Crystal	Symmetry	measured	Functional	Remark	Formation energy per atom [eV per atom]
Ru3As2P10	P1, triclinic	-	SevenNet-l3i5 (machine-learned potential)	-	-0.41
Ru3PdAl4	Pmmm, orthorhombic	-	WC	doubtful: it includes the strain energy of another functional's geometry	-0.76
Al7N2P4As	R3m, rhombohedral	-	OFR2	doubtful: it includes the strain energy of another functional's geometry	-0.61
K2ScInO4	P2/m, monoclinic	-	r²SCAN	-	-2.40
YNi2Al	P4/mmm, tetragonal	-	PET-OMat-S (machine-learned potential)	-	-0.42
Cu2ZnSiSe2Te2	Fmm2, orthorhombic	-	WC	doubtful: it includes the strain energy of another functional's geometry	-0.24
Ta2Pt3	I4/mmm	-	r²SCAN	-	-0.66
Sc3Zr	Pm-3m	-	SOGGA	-	0.04
Sr3BPO3	P63/mmc, hexagonal	-	r2SCAN+D4	-	-2.59
RbMgAs3O6	R3, rhombohedral	-	MACE-MPA-0 (machine-learned potential)	-	-1.63
MgZn4S4Te	R3m, rhombohedral	-	PBEsol	-	-0.81
Ta2Ni3Rh	R-3m, rhombohedral	-	RPA@r2SCAN	-	-0.26
Na6OTe2	P-3m1, trigonal	-	SevenNet-l3i5+D3(BJ) (machine-learned potential)	-	-1.10
Mg2CdZn2S5	I-4m2	-	PBEsol	-	-1.02
BaGeSb	P-6m2	-	r²SCAN	-	-0.66
KNa2SbS2Se2	Fmm2, orthorhombic	-	r2SCAN+D3(BJ)-ATM	-	-1.02
BaAuIn3	I4mm, tetragonal	-	AM05	-	-0.51
Pd2PtSn4	C2/m, monoclinic	-	LDA	doubtful: it includes the strain energy of another functional's geometry	-0.52
zinc silicate	Pbam, orthorhombic	Zn2SiO4 (willemite, R-3): formation enthalpy -1584 kJ/mol (298 K)	PBEsol	-	-1.96
InGa	Fd-3m, cubic	-	LDA	-	0.09
MgCd2Zn5S8	P3m1, trigonal	-	PBEsol	-	-0.83
ScGa2AlN4	R-3m, rhombohedral	-	LDA	doubtful: it includes the strain energy of another functional's geometry	-1.11
La2In2O2Se3S	Pmc21, orthorhombic	-	r2SCAN+D3(BJ)	-	-1.99
PdNiSi	P4/nmm, tetragonal	-	BEEF-vdW	-	-0.62